Simulation summary

| Crystal | Symmetry | System | Method | Average transverse strain [%] |
|---|---|---|---|---|
| TiNb2CN2 | I4mm | -0.8% uniaxial strain along [001] | DFT (PBE) | 0.130 |
| trigonal TiO2 | P3_121, trigonal | uniaxially strained by -0.5% along [11-20] | r2SCAN meta-GGA | 0.189 |
| paraelectric LiNbO3 | R-3c, rhombohedral | uniaxially strained by +1% along [1-100] | DFT (PBEsol) | -0.244 |
| MgZnO2 | P3m1 | -1% uniaxial strain along [1-100] | DFT (PBE) | 0.350 |